At the HSE level, half-Heusler ScPtSb (F-43m) (-1% biaxial strain in the (110) plane) shows a computed minimum direct band gap of 1.336 eV. According to CAM-B3LYP, Na2LiPSe4 (I-4) has a computed minimum direct band gap of 5.321 eV. According to HSE, Sc3AlN4 (Pmmn) has a computed minimum direct band gap of 1.316 eV. According to evGW0@PBEsol, tetragonal ordered AlAs₀.₂Sb₀.₈ (I4̄) (0.5 GPa) has a computed minimum direct band gap of 2.099 eV.